According to DFT (r2SCAN), Hg2Al5In3Sb8Te2 (Pm) has a ΔEf of -0.24 eV per atom.
At the optB86b-vdW level, neutral Sn on the Si site (site 4 of 5) in Sn7Si5 (Pm) (supercell of 24 atoms) shows a computed gap between the highest occupied and lowest unoccupied levels of 0.030 eV.
At the MACE-MPA-0 (machine-learned potential) level, Y2NiIn (110) (P4/mmm) (t_film = 7.2 Å) shows a specific surface energy of 0.92 J/m^2.
According to DFT (r2SCAN), PdSnS (001) (P2_13) (t_film = 6.1 Å) has an ionisation energy of 4.72 eV.
According to hybrid DFT (HSE06), Pt substituting for Cu in AgCuHgGeS4 (I-4) (1 in 4) has a computed max. energy gap near EF of 0.242 eV and a computed gap between the highest occupied and lowest unoccupied levels of 0.000 eV.
At the DFT-PBEsol level, a Cd-for-vanadium substitution (site 1 of 3) in V5S8 (C2/m) (1 out of 10) shows a lattice parameter a of 11.13 Å, a unit cell dimension b of 6.518 Å, a lattice parameter c of 7.942 Å, an average distance from the dopant site to its 6 nearest neighbors of 2.573 Å and a change in cell volume per atom of 6.244 %.
At the rev-vdW-DF2 level, a neutral Pd interstitial in CaLaPd5As2 (P4/mmm) (36-atom supercell, referenced to the pure elements) (remark: doubtful: it includes the strain energy of another functional's geometry) shows a formation enthalpy of 2.35 eV.
According to hybrid DFT (HSE06), MgZnTe2 (010) (Pna2_1) (t_film = 8.9 Å) has a computed energy band gap of 3.24 eV.